| crystal | system | method | remark | desorption energy of the gaseous product [eV] |
|---|---|---|---|---|
| a-SiO2 (1.4 free OH nm⁻²) | etch step (*O)2Si(OH)2 + H2O(g) + H2O(g) → (*O)Si(OH)3 + *OH + H2O(g) (H2O breaking the Si-O back bond, with a second H2O as the proton's relay; once the site has reacted with 1 H2O), Si site with initial Si-O bond lengths of 1.61, 1.62, 1.63 and 1.63 Å, cleavage of the 1.63 Å bond, 1.45 nm² surface cell | RPBE//r2SCAN+rVV10 | not checked against measurements; a better way to the gas may need less; one patch of a glass that a learned potential made; one site of one small amorphous model; the surface is metastable, as it has a lower form | 0.10 |